DFT results

We ran DD-PBE0 on HSE06 geometries on a complex of a Zn-on-Ga substitution and an Al-on-Ga substitution in hexagonal GaN (charge 0, spin 1/2, about C1 symmetry, nucleus: Ga with 4 N at 1.95 Å, 5.04 Å from the atom with the most spin) (remark: the isotropic part lacks core polarization) and found that its A_iso(⁶⁹Ga) is -18.1 MHz and its ⁶⁹Ga anisotropic hyperfine parameter b (A∥ = a + 2b) is 2.99 MHz.

We ran DFT-HSE06 on a complex of a Mg-on-Ga substitution and a Ge-on-Ga substitution in monoclinic Ga2O3 (charge +1, spin 1/2, on the Ga site with 4 O at a mean 1.84 Å and the Ga site with 6 O at a mean 2.00 Å, about C1 symmetry, nucleus: Ga with 4 O at 1.82 to 1.90 Å, 1.9 Å from the atom with the most spin, the lower in isotropic coupling's size of 2 such) (remark: the isotropic part lacks core polarization) and found that its A_iso(⁶⁹Ga) is -55.7 MHz and its ⁶⁹Ga anisotropic hyperfine parameter b (A∥ = a + 2b) is -0.73 MHz.